Computed values

The boron–sulfur complex (B_Si–S_Si) in silicon (charge 0, spin 1/2, about C3v symmetry, nucleus: S with 3 Si at 2.32 to 2.33 Å, part of the defect, 3.06 Å from the atom with the most spin) was studied in r2SCAN on HSE06 geometries (remark: probably depends on the cell's size), where its quadrupole coupling eQVzz/h of ³³S equals 20.0 MHz and its net spin on the atom (in its Voronoi cell) equals 0.024 electrons.